Calculated properties

I-42d SiO2(100) on F-43m InP(110) / r2SCAN+rVV10 / work of separation 0.58 J/m² / interface dipole 0.21 eV
CaAuF4 (space group I4/mcm) / r²SCAN / field gradient Vzz (Au) -6.27 ×10²¹ V/m² / field gradient's asymmetry (Au) 0.76